Simulation summary

Q: What does HSE06 give for C on Si's site near the interface of nitrided SiO2 on 4H-SiC(11-20) (2.3 Å into the 4H-SiC from interface 2, at a site bonded to 3 C + 1 N) (remark: one site in one model; one charge is only metastable; this method missed its lab check; includes rebonding)?
A: The E_opt(+1 → 0) above E_V of 4H-SiC is 1.55 eV, the relaxation energy after the vertical transition from charge +1 to 0 is 1.90 eV and the offset ΔQ of the potential energy minima in the configuration coordinate diagram, +1/0 is 3.3 amu^½ Å.